DFT results

[DFT (LDA)] Bi2Mg2Sr (P-3m1): formation energy per atom = -0.7 eV per atom
[DFT-PBEsol] In3Ga3Sb2P4 (Cm): formation energy per atom = -0.2 eV per atom
[optB88-vdW] CaNa2SSnTe3 (Cm) (remark: doubtful: it includes the strain energy of another functional's geometry): formation energy per atom = -0.9 eV per atom
[rev-vdW-DF2] Ge2SnTe3 (Cm): formation energy per atom = -0.2 eV per atom
[DFT-HSE06] ordered Sn0.125Ge0.875 (P-4m2): formation energy per atom = 0.0 eV per atom
[DFT (LDA)] CuP2Sn (I-42d): formation energy per atom = 0.0 eV per atom
[r2SCAN-L] Cu4InY (F-43m): formation energy per atom = -0.3 eV per atom
[DFT (LDA)] Cr3MnAl2 (P4mm): formation energy per atom = -0.2 eV per atom
[DFT (LDA)] Sr2Hf3S8 (C2/m): formation energy per atom = -2.0 eV per atom
[DFT (LDA)] Al2PdPt (Fm-3m): formation energy per atom = -1.0 eV per atom
[DFT-r2SCAN] InLiO2 (R-3m): formation energy per atom = -2.0 eV per atom
[DFT-r2SCAN] Ba2Bi2OSr2 (I4/mmm): formation energy per atom = -1.6 eV per atom